CuPdLaCa (Amm2), Ba atom occupying a La lattice site (Ba(La)), 1 in 6
functional: r2SCAN+SOC
remark: doubtful: it includes the strain energy of another functional's geometry
energy of substitution: 0.67 eV

La2MnIr3 (R-3m), Ag substituting for Ir, 1 in 12
functional: MACE-MPA-0 (machine-learned potential)
energy of substitution: 1.29 eV

Sn₄AsTe₇ (P3̄m1), Br atom occupying a Te lattice site (Br(Te)) (site 4 of 4), 1 in 21
functional: PET-MAD-S 1.6 (machine-learned potential)
remark: doubtful: it includes the strain energy of another functional's geometry
energy of substitution: -0.72 eV

TiTa3Co8 (P-4m2), W substituting for Ta (next to 12 Co and 4 Ta), 1 in 6
functional: r2SCAN
energy of substitution: 0.47 eV

Sr2HfSnO6 (I4/m), In substituting for Sn, 1 in 4
functional: PET-OMat-S (machine-learned potential)
energy of substitution: 1.83 eV

AgCrTeF2 (P2/m), Cl substituting for F, 1 in 12
functional: r2SCAN
energy of substitution: 2.44 eV

AlLa₃O₆ (Cmc2₁), P atom occupying an O lattice site (P(O)) (site 3 of 4), 1 in 24
functional: PBEsol
energy of substitution: 6.55 eV

BaLa2ZnS5 (I4/mcm), Sr substituting for La, 1 in 8
functional: PBEsol
energy of substitution: 1.94 eV